Computed values

## ordered Ge$_{0.2}$Si$_{0.8}$C (I$\bar{4}$)
PET-OMAD-S+D3(BJ) (machine-learned potential) results
formation energy per atom: -0.18 eV/atom

## Y-Ni-Rh compound YNiRh (P$\bar{6}$m2), in the YNiCu lattice
HISS results
electronic density of states near the Fermi level (within about 0.2 eV): 0.117 states/eV per atom
highest spin moment of any atom: 0.090 Bohr magnetons

## Sr-Co-Cu compound Sr$_{2}$CoCu (R3m)
HSE results
net magnetic moment μ: 0.48 μB per atom

## K2LiYI6 (R3)
GGA-PBEsol results
formation energy per atom: -1.58 eV/atom

## Al5As3Sb2 (R3m)
GGA-PBEsol results
directionally averaged hole effective mass (harmonic mean): 0.217 m_e
Voigt–Reuss–Hill shear modulus: 34.23 GPa
Young's modulus (Voigt–Reuss–Hill average): 86.89 GPa
elastic constant C$_{11}$: 113.8 GPa
elastic constant C$_{12}$: 39.06 GPa

## ScIr$_{2}$AgB$_{2}$ (scandium iridium silver boride) (Cmmm)
GGA-PBEsol results
electronic density of states near the Fermi level (within about 0.2 eV): 0.458 states/eV per atom
Voigt–Reuss–Hill shear modulus: 89.85 GPa
Young's modulus (Voigt–Reuss–Hill average): 233.8 GPa
ν$_{H}$: 0.301
aggregate compressional wave velocity V$_{P}$: 5.233 km/s
polycrystalline shear wave velocity: 2.793 km/s

## Pb$_{3}$MgSnS$_{5}$ (lead magnesium tin sulfide) (R3m)
r²SCAN results
minimum optical phonon frequency ω$_{min}$ at the Γ point (imaginary modes negative): 30.96 cm⁻¹

## Al$_{5}$P$_{2}$As$_{2}$Sb (R3m)
MACE-MPA-0 (machine-learned potential) results
bulk modulus K: 80 GPa

## PbMg$_{2}$SeTe$_{2}$ (Cm)
r²SCAN results
density ρ: 4.692 g/cm³
average nearest-neighbor distance ⟨d$_{NN}$⟩: 2.724 Å
cell parameter a: 15.39 Å
lattice parameter b: 4.460 Å
unit cell dimension c: 6.484 Å
conventional unit cell angle β: 110.2 °

## Ca-Y-Pt-Ga compound CaYPt$_{4}$Ga$_{2}$ (P$\bar{6}$m2)
GGA-PBEsol results
electronic density of states near the Fermi level (within about 0.2 eV): 0.447 states/eV per atom
Voigt–Reuss–Hill shear modulus: 41.93 GPa
Young's modulus (Voigt–Reuss–Hill average): 111.0 GPa
elastic constant C$_{11}$: 187.4 GPa
elastic constant C$_{12}$: 120.6 GPa
elastic constant C$_{13}$: 62.71 GPa

## rutile-type IrO$_{2}$, +1.5% uniaxial deformation along [001]
HSEsol+SOC results
theoretical band gap E$_{g}$: 0.00 eV
expt.: unstrained IrO2 (rutile, P42/mnm): band gap 0 eV (metallic, no gap)

## Au-Pd-Sn compound AuPd$_{2}$Sn (P3m1), in the AuAg$_{2}$Sn lattice
r²SCAN results
theoretical band gap E$_{g}$: 0.00 eV

## Zn2AlBiO6 (R3), -1% biaxial strain in the (11-20) plane
HSE results
theoretical band gap E$_{g}$: 2.49 eV

## Mo-Mn-Al compound MoMnAl (I4mm)
GGA-PBEsol results
atomic volume: 13.2 Å³ per atom

## BaCdBO$_{3}$F (P$\bar{6}$)
r²SCAN results
remark: without LO-TO splitting
highest Γ-point phonon frequency: 1239 cm⁻¹

## Zr6CuSi2 (P-62m)
r²SCAN results
phonon-limited basal-plane resistivity at 300 K: 140.6 uOhm cm
phonon contribution to the c-axis resistivity at 300 K: 51.61 uOhm cm
EPC constant λ: 0.696
electronic mean free path ℓ at 300 K: 2.044 nm